Within HSE06@PBE, HfZr2Se6 in R-3 is found to have a theoretical electronic band gap of 1.23 eV.